Simulation summary

Q: What does r²SCAN shifted to the HSE06 gap give for Cs$_2$F$_{12}$Ga$_3$Na (R$\bar{3}$m)?
A: The static refractive index n(0) is 1.44, the ε$_{inf}$ is 2.08, the n(589 nm) is 1.45, the long-wavelength birefringence is 0.008, the birefringence at a wavelength of 589 nm is 0.008 and the V$_d$ is 96.

Q: What does r²SCAN shifted to the HSE06 gap give for F$_{13}$Sb$_4$Tl (I$\bar{4}$)?
A: The static refractive index n(0) is 1.69, the ε$_{inf}$ is 2.87, the n(589 nm) is 1.72, the long-wavelength birefringence is 0.029, the birefringence at a wavelength of 589 nm is 0.032 and the V$_d$ is 37.

Q: What does r²SCAN shifted to the HSE06 gap give for lanthanum fluoride molybdate (P2$_1$/c)?
A: The static refractive index n(0) is 1.91, the ε$_{inf}$ is 3.65, the n(589 nm) is 1.95, the long-wavelength birefringence is 0.048, the birefringence at a wavelength of 589 nm is 0.052 and the V$_d$ is 32.

Q: What does r²SCAN+rVV10 shifted to the HSE06 gap give for C$_{15}$H$_9$F$_5$N$_2$O$_3$ (P$\bar{1}$)?
A: The static refractive index n(0) is 1.76, the ε$_{inf}$ is 3.09, the n(589 nm) is 1.82, the long-wavelength birefringence is 0.284, the birefringence at a wavelength of 589 nm is 0.354 and the V$_d$ is 15.

Q: What does r²SCAN+U shifted to the HSE06 gap give for CeEu$_2$O$_6$Ta (P2$_1$/c)?
A: The static refractive index n(0) is 2.26, the ε$_{inf}$ is 5.13, the n(589 nm) is 2.65, the long-wavelength birefringence is 0.039, the birefringence at a wavelength of 589 nm is 0.115 and the photon energy hν at the 1 per micron onset of direct absorption is 2.21 eV.

Q: What does r²SCAN+rVV10 shifted to the HSE06 gap give for Cl$_6$Cs$_2$HgSn (Fm$\bar{3}$m)?
A: The static refractive index n(0) is 2.24, the ε$_{inf}$ is 5.03, the n(589 nm) is 5.17, the photon energy hν at the 1 per micron onset of direct absorption is 2.10 eV, the calculated E$_{onset}$ − E$_g$ is 0.91 eV and the photon energy hν at the 10 per micron onset of direct absorption is 2.10 eV.

Q: What does r²SCAN shifted to the HSE06 gap give for KMoNaO$_4$ (P2$_1$/m)?
A: The static refractive index n(0) is 1.72, the ε$_{inf}$ is 2.96, the n(589 nm) is 1.75, the long-wavelength birefringence is 0.059, the birefringence at a wavelength of 589 nm is 0.063 and the V$_d$ is 34.

Q: What does r²SCAN shifted to the HSE06 gap give for B$_2$O$_6$ScY (R$\bar{3}$)?
A: The static refractive index n(0) is 1.77, the ε$_{inf}$ is 3.15, the n(589 nm) is 1.79, the long-wavelength birefringence is 0.058, the birefringence at a wavelength of 589 nm is 0.060 and the V$_d$ is 58.

Task: estimate the r²SCAN+rVV10 shifted to the HSE06 gap result for HfSeTe (C2/m).
Answer: static refractive index n(0) 3.58, ε$_{inf}$ 12.9, n(589 nm) 4.08, long-wavelength birefringence 0.883, birefringence at a wavelength of 589 nm 1.724 and photon energy hν at the 1 per micron onset of direct absorption 1.10 eV

Task: estimate the r²SCAN shifted to the HSE06 gap result for BaO$_5$Sr$_2$Zr (Immm).
Answer: static refractive index n(0) 1.92, ε$_{inf}$ 3.67, n(589 nm) 1.95, long-wavelength birefringence 0.022, birefringence at a wavelength of 589 nm 0.023 and V$_d$ 36

Task: estimate the r²SCAN shifted to the HSE06 gap result for MgHgS2 (P3m1).
Answer: static refractive index n(0) 2.34, ε$_{inf}$ 5.49, n(589 nm) 2.58, long-wavelength birefringence 0.013, birefringence at a wavelength of 589 nm 0.002 and photon energy hν at the 1 per micron onset of direct absorption 1.75 eV

Task: estimate the r²SCAN shifted to the HSE06 gap result for Ba$_2$FO$_3$Tm (P4/nmm).
Answer: static refractive index n(0) 1.83, ε$_{inf}$ 3.36, n(589 nm) 1.86, long-wavelength birefringence 0.020, birefringence at a wavelength of 589 nm 0.020 and V$_d$ 43